{"formula": "LaCuS2", "sg": "P3m1", "xc": "r²SCAN", "average discharge voltage to a 0.05 V cutoff vs. Li metal [V]": 1.10, "Li storage capacity down to 0.05 V [mAh/g]": 246, "volume expansion on discharge to 0.05 V vs. Li metal [%]": 26}
{"formula": "Zr(CO3)2", "sg": "Pbcn", "xc": "r2SCAN+rVV10", "volumetric mass density [g cm⁻³]": 2.77, "energy above the convex hull of competing phases [meV atom⁻¹]": 37, "cohesive energy per atom [eV atom⁻¹]": 6.43}